We ran r²SCAN on the (11-20) surface of BeCdHgSe3 (P3m1) (4.1 Å film) and found that its specific surface energy is 0.16 J/m2. We ran GGA-PBE on spinel cobalt(II,III) oxide and found that its calculated largest energy gap near the Fermi level is 0.338 eV and its calculated energy gap between occupied and unoccupied states is 0.338 eV.